Simulation summary

compound & symmetry & system & theory & total magnetic moment per atom [μB/atom] \\
\hline
Ce2NAs & P3m1 & - & DFT-r2SCAN & 0.50 \\
lead iron tantalate & P4/mmm & - & LAK & 0.50 \\
Ba5Mn5O14 & P-3m1 & - & DFT-r2SCAN & 0.71 \\
chromium germanium telluride & - & 2D sheet & DFT (LDA) & 0.60 \\